First-principles data

Compound, Symmetry, System, Method, V/N [Å^3/atom]
In4NPSb2, R3m, -1.5% biaxial strain in the (0001) plane, PBEsol, 26.5